HSE06 + a hydrogenic model with r2SCAN's band mass gives Bi on Cd's site in wurtzite CdSe [P63mc] (remark: spin-orbit coupling matters here, and is left out) a transition level above valence band (+1/0) of 1.57 eV and a transition level below conduction band (+1/0) of 0.02 eV.

G0W0 from r2SCAN + r2SCAN+rVV10 relaxation energies gives a Li-on-Mo substitution in 2H-molybdenum(IV) telluride [P6₃/mmc, hexagonal] (remark: not converged with the cell's size; a charge may not be stable; not checked against measurements) a transition level above valence band (+1/0) of -0.08 eV.

HSE06 on r2SCAN geometries gives Zr interstitial in hydrogenated amorphous silicon nitride (a-SiN:H, 20 at.% H) (ensemble mean over amorphous models, lowest-energy site in each) (remark: not checked against measurements; the glass is a bond-switching model) a transition level above valence band (+4/+2) of 0.85 eV.

r2SCAN with HSE06 band edges predicts that B on O's site in Aurivillius-phase SrBi2Ta2O9 [Cmc21] (on the 8b site with 1 Ta neighbours at a mean 1.89 Å) (remark: a charge may not be stable; an unsure finite-size correction; the host's gap is unsure) has a transition level above valence band (+5/-3) of 3.55 eV and a transition level below conduction band (+5/-3) of 0.22 eV.